ordered Zr0.5Ti0.5Si (100) [No. 31], film 5.6 angstroms in thickness by PET-MAD-S 1.6 (machine-learned potential) => surface formation energy 1.97 J m⁻²
wurtzite cadmium sulfide (11-20), film 6.2 angstroms in thickness by PBEsol => mean nearest-neighbour distance 2.470 Å, separation of the film's two opposite outermost atomic planes 4.388 Å, smallest interatomic separation 2.440 Å
hcp indium (0001) [No. 194], film 13.2 angstroms in thickness by LDA => calculated band gap 0.00 eV [experiment: bulk In (I4/mmm): band gap 0 eV (a metal, no gap)]
ordered Hg0.5Zn0.5S [No. 156], neutral missing Hg atom, 36-atom simulation cell, with respect to the elemental phases by r2SCAN => E_f 2.33 eV
zinc-blende aluminum arsenide (110) [No. 216], film 10.1 angstroms in thickness by LDA => EA 4.75 eV [experiment: AlAs (zincblende, F-43m): electron affinity 3.5 eV (298 K)]
Al2Ga2S3Se3 [No. 8] by PET-OMAD-S (machine-learned potential) => shear sound speed (polycrystalline) 2.623 km/s, ΘD (elastic) 319.0 K
MoS4Ti [No. 187], Nb substituting for Mo, substitution level 1/4 by PBE+D3(BJ) => cell parameter a 3.248 Å, c lattice constant 11.74 Å, doped-site bond distance d_avg, averaged over the 6 nearest neighbours 2.449 Å, change in average atomic volume 0.718 %
TiSnO4 [I-4m2] by LDA => bulk modulus K 186 GPa
CSi7 [No. 115], N substituting for C, substitution level 1/4 by MACE-MPA-0 (machine-learned potential) => substitution energy E_sub -0.75 eV
SbVO4 [I-4m2], neutral O vacancy (next to 1 Sb and 2 V), 24-atom cell by LDA => density of states within about 0.4 eV of the Fermi energy 0.380 states/eV per atom, spin polarisation in the vicinity of the Fermi level -3.40 %, net spin magnetization integrated over the cell 0.627 μB, largest local magnetic moment (spin contribution) 1.423 μB
Sn2SSe3 [Pc], sheet, 1 layer by HSE06@PBE (remark: doubtful) => VBM depth below vacuum 6.54 eV
Na2Li2TeSe [R3m] by PBEsol => volume 24.7 Å³ per atom
NNaSn [No. 186] by r2SCAN => calculated width of the largest electronic gap close to EF 1.498 eV, calculated ε(lowest unoccupied) − ε(highest occupied) 1.498 eV
LuRu2Si2 (100) [No. 139], film 6.2 angstroms in thickness by PBEsol => workfunction 4.24 eV
AlCNbTi (11-20) [No. 187], film 6.1 angstroms in thickness by PBE (remark: doubtful: it includes the strain energy of another functional's geometry) => surface formation energy 2.57 J m⁻²
C3W2Zr2 [No. 160], neutral C interstitial, 28-atom simulation cell by r2SCAN => largest host-atom relaxation distance 0.129 Å
MAX-phase AlNTi2 by PBE => density of states within about 0.4 eV of the Fermi energy 0.454 states/eV per atom
CuLiPd2 (110) [No. 225], film 6.4 angstroms in thickness by PBEsol (remark: doubtful) => density of states within about 0.2 eV of the Fermi energy 0.556 states/eV per atom
Co2FeMnP2 [No. 31] by SevenNet-l3i5 (machine-learned potential) => shear sound speed (polycrystalline) 2.863 km/s, ΘD (elastic) 427.7 K
C2O6Si [No. 21] by PBEsol (remark: doubtful: the cell and its end members may not have kept one structure) => energy relative to the composition-weighted average of SiO2 and CO2 in their P6222 forms -1.160 meV atom⁻¹
fcc lanthanum trihydride (110), film 7.9 angstroms in thickness by LDA => calculated band gap 0.91 eV [experiment: bulk LaH3 (Fm-3m): optical gap 1.87 eV]
Al2GaInO6 [No. 146] by PBEsol => average electron effective mass 0.31 mₑ
brookite TiO2 [Pbca], (010) surface, 13.8 Å film by PBEsol+U (remark: doubtful: it includes the strain energy of another functional's geometry) => surface formation energy 1.31 J m⁻² [experiment: TiO2 (brookite, Pbca): mean surface energy 1 J/m² (calorimetry)]
Al3BP4 [No. 215] by PBEsol => shear sound speed (polycrystalline) 4.834 km/s, ΘD (elastic) 610.3 K
1T-hafnium disulfide [No. 164], 2D sheet, 2 layers thick by optB86b-vdW => EA 5.34 eV
zirconium silicon selenide (100) [No. 129], film 3.6 angstroms in thickness by PET-OMAD-S (machine-learned potential) => surface formation energy 1.17 J m⁻²
ordered Sb2S1.5Te1.5, neutral missing Te atom (6-fold site) in a sheet, 20-atom simulation cell by r2SCAN+D3(BJ) => VBM depth below vacuum 5.73 eV
B20 manganese monosilicide [No. 198] by r2SCAN => magnetization M 0.95 μB per atom [experiment: saturation moment per atom 0.2 μB (B20, spontaneous moment per Mn; helimagnetic in zero field)]
NbCrN2 [P3m1] by PET-OMat-S (machine-learned potential) => volume 12.0 Å³ per atom
PbSeSn4Te4 (110) [No. 107], film 6.4 angstroms in thickness by r2SCAN (remark: doubtful: it includes the strain energy of another functional's geometry) => surface formation energy 0.09 J m⁻²
S3SeTaW [No. 156], neutral missing S atom (site 2 of 6), 36-atom simulation cell by r2SCAN+D3(BJ) => density of states within about 0.4 eV of the Fermi energy 0.363 states/eV per atom
cubic inverse perovskite Ca3GeO by PBE (remark: doubtful) => longitudinal wave velocity of the polycrystalline aggregate 6.049 km/s, shear sound speed (polycrystalline) 3.801 km/s, ΘD (elastic) 449.9 K